Bi2Nb3Te5 (I-43m), temperature: 600, bands: hse06, carriers: holes, doping: 19 by AMSET without the carriers' screening of phonons (r2SCAN's bands fitted to HSE06's, with spin-orbit coupling) → Seebeck coefficient with 10¹⁹ holes per cm³ at 600 K by AMSET 460 μV/K, peak power factor with holes at 600 K by AMSET 86.3 μW/(cm K²), peak power factor with holes at 600 K by AMSET along the best axis 86.3 μW/(cm K²), ratio of the best axis's peak power factor with holes at 600 K by AMSET to the worst axis's at that doping 1.0, peak figure of merit with holes at 600 K for an assumed lattice 2.15
Sn5TeS4 (Cmc21), temperature: 600, bands: hse06, carriers: holes, doping: 19 by AMSET without the carriers' screening of phonons (r2SCAN's bands fitted to HSE06's, with spin-orbit coupling) → Seebeck coefficient with 10¹⁹ holes per cm³ at 600 K by AMSET 395 μV/K, peak power factor with holes at 600 K by AMSET 8.3 μW/(cm K²), peak power factor with holes at 600 K by AMSET along the best axis 11.8 μW/(cm K²), ratio of the best axis's peak power factor with holes at 600 K by AMSET to the worst axis's at that doping 2.0, peak figure of merit with holes at 600 K for an assumed lattice 0.41
CuAu2TaTe4 (P-42m), temperature: 600, bands: hse06, carriers: holes, doping: 19 by AMSET without the carriers' screening of phonons (r2SCAN's bands fitted to HSE06's, with spin-orbit coupling) → Seebeck coefficient with 10¹⁹ holes per cm³ at 600 K by AMSET 323 μV/K
Hg2AsP3 (Pc), temperature: 600, bands: hse06, carriers: holes, doping: 19 by AMSET without the carriers' screening of phonons (r2SCAN's bands fitted to HSE06's, with spin-orbit coupling) → Seebeck coefficient with 10¹⁹ holes per cm³ at 600 K by AMSET 444 μV/K, peak power factor with holes at 600 K by AMSET 29.3 μW/(cm K²), peak power factor with holes at 600 K by AMSET along the best axis 39.0 μW/(cm K²), ratio of the best axis's peak power factor with holes at 600 K by AMSET to the worst axis's at that doping 1.7, peak figure of merit with holes at 600 K for an assumed lattice 1.11
TlRh5S8 (P-1), temperature: 600, bands: hse06, carriers: holes, doping: 19 by AMSET without the carriers' screening of phonons (r2SCAN's bands fitted to HSE06's, with spin-orbit coupling) → Seebeck coefficient with 10¹⁹ holes per cm³ at 600 K by AMSET 460 μV/K, peak power factor with holes at 600 K by AMSET 9.6 μW/(cm K²), peak power factor with holes at 600 K by AMSET along the best axis 11.9 μW/(cm K²), ratio of the best axis's peak power factor with holes at 600 K by AMSET to the worst axis's at that doping 1.7, peak figure of merit with holes at 600 K for an assumed lattice 0.49
Ga2Te5 (I4/m), temperature: 600, carriers: holes, doping: 19 by AMSET, without screening, in r2SCAN with spin-orbit coupling → Seebeck coefficient with 10¹⁹ holes per cm³ at 600 K by AMSET 485 μV/K
BaAu2S2 (I41/amd), temperature: 600, bands: hse06, carriers: holes, doping: 19 by AMSET without the carriers' screening of phonons (r2SCAN's bands fitted to HSE06's, with spin-orbit coupling) → Seebeck coefficient with 10¹⁹ holes per cm³ at 600 K by AMSET 463 μV/K, peak power factor with holes at 600 K by AMSET 6.2 μW/(cm K²), peak power factor with holes at 600 K by AMSET along the best axis 9.0 μW/(cm K²), ratio of the best axis's peak power factor with holes at 600 K by AMSET to the worst axis's at that doping 17.6, peak figure of merit with holes at 600 K for an assumed lattice 0.31
Hg2As3P (C2) by AMSET without the carriers' screening of phonons (r2SCAN's bands fitted to HSE06's, with spin-orbit coupling) → Seebeck coefficient with 10¹⁹ holes per cm³ at 600 K by AMSET 360 μV/K, rate at which polar phonons scatter holes in the pure crystal at 600 K 83.9 per ps
BaSn5S6 (P21), temperature: 600, bands: hse06, carriers: holes, doping: 19 by AMSET without the carriers' screening of phonons (r2SCAN's bands fitted to HSE06's, with spin-orbit coupling) → Seebeck coefficient with 10¹⁹ holes per cm³ at 600 K by AMSET 459 μV/K, peak power factor with holes at 600 K by AMSET 4.0 μW/(cm K²), peak power factor with holes at 600 K by AMSET along the best axis 6.6 μW/(cm K²), ratio of the best axis's peak power factor with holes at 600 K by AMSET to the worst axis's at that doping 2.9, peak figure of merit with holes at 600 K for an assumed lattice 0.22
TlLaSe2 (R-3m), temperature: 600, bands: hse06, carriers: holes, doping: 19 by AMSET without the carriers' screening of phonons (r2SCAN's bands fitted to HSE06's, with spin-orbit coupling) → Seebeck coefficient with 10¹⁹ holes per cm³ at 600 K by AMSET 247 μV/K, peak power factor with holes at 600 K by AMSET 2.4 μW/(cm K²), peak power factor with holes at 600 K by AMSET along the best axis 3.1 μW/(cm K²), ratio of the best axis's peak power factor with holes at 600 K by AMSET to the worst axis's at that doping 1.5, peak figure of merit with holes at 600 K for an assumed lattice 0.13
NaCu2VO4 (I-42m), temperature: 600, bands: hse06, carriers: holes, doping: 19 by AMSET without the carriers' screening of phonons (r2SCAN's bands fitted to HSE06's, with spin-orbit coupling) → Seebeck coefficient with 10¹⁹ holes per cm³ at 600 K by AMSET 587 μV/K, peak power factor with holes at 600 K by AMSET 6.6 μW/(cm K²), peak power factor with holes at 600 K by AMSET along the best axis 6.7 μW/(cm K²), ratio of the best axis's peak power factor with holes at 600 K by AMSET to the worst axis's at that doping 1.0, peak figure of merit with holes at 600 K for an assumed lattice 0.34
Cd2AuGaTe4 (I-42m), temperature: 600, bands: hse06, carriers: holes, doping: 19 by AMSET without the carriers' screening of phonons (r2SCAN's bands fitted to HSE06's, with spin-orbit coupling) → Seebeck coefficient with 10¹⁹ holes per cm³ at 600 K by AMSET 349 μV/K, peak power factor with holes at 600 K by AMSET 14.8 μW/(cm K²), peak power factor with holes at 600 K by AMSET along the best axis 14.9 μW/(cm K²), ratio of the best axis's peak power factor with holes at 600 K by AMSET to the worst axis's at that doping 1.0, peak figure of merit with holes at 600 K for an assumed lattice 0.56